Computed values

According to r²SCAN+D4, Al3NP2 in P63mc (at 5 GPa) has a mean atomic volume of 16.0 A^3/atom.
At the WC level, tetragonal Pd5Ti3 in P4/mmm (+3% (001) biaxial strain, out-of-plane dimension fixed) shows a calculated VBM–CBM gap of 0.00 eV.
At the DFT-r2SCAN level, hexagonal Co3Ir3CrV in P-6m2 (remark: doubtful) shows an average DOS within approximately ±0.2 eV of the Fermi level of 0.715 states/eV per atom, a degree of spin polarisation around EF of -47.24 % and a maximum atom-resolved spin moment of 2.712 μB.
At the DFT-PBEsol level, monoclinic Zn2K2STe2 in C2/m shows an ε∞ (isotropic average) of 5.994 and a mean long-wavelength refractive index of 2.448.
At the MACE-MPA-0 (machine-learned potential) level, monoclinic IrCoNb10 in C2/m shows a ΔHf of -0.14 eV/atom.
At the DFT-HSE06 level, tetragonal Mg2Au2Y in I4/mmm (at the lattice parameters of YAu2Al2) shows an average DOS within approximately ±0.2 eV of the Fermi level of 0.473 states/eV per atom.
At the PET-OMAD-S+D3(BJ) (machine-learned potential) level, InGa5Se5S in Cm (at 4 GPa) shows a mean atomic volume of 21.3 A^3/atom.
According to PET-OMAD-S (machine-learned potential), rhombohedral Ga6AlP3Bi4 in R3m has a lowest zone-center optical phonon frequency (negative if imaginary) of 19.67 cm-1.
At the DFT-r2SCAN level, tetragonal PdPtFe2 in P4/mmm shows a lattice parameter along the a axis of 3.857 Å, a unit-cell edge length c of 3.710 Å, a crystallographic density Dx of 12.43 g/cm³ and an average nearest-neighbor distance of 2.676 Å.
At the DFT-HSE06 level, LuTaO4 in I-4m2 shows a ΔHf of -3.31 eV/atom.
According to vdW-DF3-opt1, cubic LiPF6 in Fm-3m has a mean atomic volume of 11.9 A^3/atom.
At the PET-OMat-S (machine-learned potential) level, tetragonal Al4PtSi in P4/mmm (remark: without LO-TO splitting) shows a highest Γ-point phonon frequency of 314 cm-1.
According to PET-OMAD-S (machine-learned potential), tetragonal Ag2BeGeTe4 in I-42m has a mean atomic volume of 28.1 A^3/atom.
According to DFT-PBEsol, trigonal Zn3HgSe2Te2 in P3m1 (uniaxial [11-20] strain of +3%) (remark: without LO-TO splitting) has a highest Γ-point phonon frequency of 214 cm-1.
At the DFT-PBEsol level, tetragonal Ga3NAs2 in I-4m2 ((001)-plane biaxial strain: +1.5%) shows a total energy per atom referenced to zero strain of 3.589 meV atom⁻¹ and a mean in-plane stress (negative in compression) of 2.079 GPa.
At the MACE-MPA-0 (machine-learned potential) level, La2AgSi in Pmmm (remark: doubtful: it relaxed to a cell whose proportions differ from the given one's by over 8%) shows an elastic stiffness c44 of 19.53 GPa, a Poisson's ratio (Hill) of 0.398, an isotropic aggregate VP of 3.211 km/s, a speed of sound (shear waves, polycrystal) of 1.321 km/s and a Debye temperature (elastic) of 148.5 K.
According to DFT-r2SCAN, monoclinic Hg2Mg2Se3S in Pm has a calculated VBM–CBM gap of 1.00 eV.
According to GW (G0W0 from r²SCAN), monoclinic Al4Se3S3 in Cm (uniaxial [001] strain of +1%) has a calculated VBM–CBM gap of 2.64 eV.
According to DFT-PBEsol, tetragonal CuRh in I4_1/amd has a bulk elastic modulus of 226 GPa.
According to DFT-HSE06, rhombohedral Al2GaScN4 in R3m ((0001)-plane biaxial strain: +1.5%) has a calculated VBM–CBM gap of 3.77 eV.
At the DFT-PBEsol level, tetragonal CdMg4S5 in I-4m2 shows a calculated direct band gap of 2.597 eV.
According to optB88-vdW, rhombohedral W3Ti2 in R-3m has a lowest zone-center optical phonon frequency (negative if imaginary) of 142.6 cm-1.
According to LAK, Ca6MgCd3Ga2 in I4mm has a calculated VBM–CBM gap of 0.00 eV.
At the B1WC level, monoclinic PbSnAg2Br6 in Cm (+2% (001) biaxial strain, out-of-plane dimension fixed) shows a calculated direct band gap of 3.753 eV.